Calculated properties

| Crystal | Functional | Remark | Log10 of the desorption rate constant in s⁻¹ (200 °C) | Log10 of the desorption rate constant in s⁻¹ (300 °C) | Log10 of the desorption rate constant in s⁻¹ (400 °C) |
|---|---|---|---|---|---|
| CH3CHCH2 adsorbed on Mo(110) | detailed balance with unit sticking on rev-vdW-DF2 | this method missed its lab check on binding energies | -0.9 | 2.4 | 4.6 |
| AlHCl2(ads) on Ru(0001) | detailed balance with unit sticking on optB88-vdW//rev-vdW-DF2 | the same calculation in rev-vdW-DF2 missed its lab check on binding energies | -12.9 | -7.8 | -4.2 |
| atomic Br adsorbed on Si-terminated tetragonal MoSi2(112) | detailed balance with unit sticking on r2SCAN+rVV10//rev-vdW-DF2 | the same calculation in rev-vdW-DF2 missed its lab check on binding energies | -21.5 | -15.3 | -11.0 |
| Zn(C2H5)F adsorbed on W(110) | detailed balance with unit sticking on r2SCAN+rVV10//rev-vdW-DF2 | the same calculation in rev-vdW-DF2 missed its lab check on binding energies; an adsorbate has partly split | -9.2 | -4.9 | -1.9 |
| AlCl2I surface species on an Al3Ti(110) slab with aluminum termination | detailed balance with unit sticking on RPBE//rev-vdW-DF2 | the same calculation in rev-vdW-DF2 missed its lab check on binding energies | 4.6 | 6.8 | 8.2 |
| IrF6 adsorbed on Ir(211) | detailed balance with unit sticking on RPBE//rev-vdW-DF2 | the same calculation in rev-vdW-DF2 missed its lab check on binding energies; some starts fell apart, so it may be short-lived | -1.8 | 1.3 | 3.5 |
| AlF adsorbed on Rh(111) | detailed balance with unit sticking on r2SCAN+rVV10//rev-vdW-DF2 | the same calculation in rev-vdW-DF2 missed its lab check on binding energies; the slab's lower magnetic state isn't used | -22.9 | -16.2 | -11.5 |
| CH3C(O)CHCO(ads) on Cu(111) | detailed balance with unit sticking on r2SCAN+rVV10//rev-vdW-DF2 | the same calculation in rev-vdW-DF2 missed its lab check on binding energies | 3.9 | 6.4 | 8.1 |
| Cl/γ-TiAl(110) (Al termination) | detailed balance with unit sticking on optB88-vdW//rev-vdW-DF2 | the same calculation in rev-vdW-DF2 missed its lab check on binding energies | -24.0 | -17.4 | -12.7 |
| SiI2 adsorbed on Si-terminated tetragonal WSi2(112) | detailed balance with unit sticking on optB88-vdW//rev-vdW-DF2 | the same calculation in rev-vdW-DF2 missed its lab check on binding energies; a pose with a barely broken bond is lower; some starts fell apart, so it may be short-lived | -7.5 | -3.1 | -0.1 |
| atomic Br adsorbed on Si/Ti-terminated C54-TiSi2(131) (axes a < b < c) | detailed balance with unit sticking on optB88-vdW//rev-vdW-DF2 | the same calculation in rev-vdW-DF2 missed its lab check on binding energies | -26.3 | -19.3 | -14.4 |
| CH2CHCCH adsorbed on Al/Ir-terminated IrAl(110) | detailed balance with unit sticking on r2SCAN+rVV10//rev-vdW-DF2 | the same calculation in rev-vdW-DF2 missed its lab check on binding energies | -15.6 | -9.5 | -5.2 |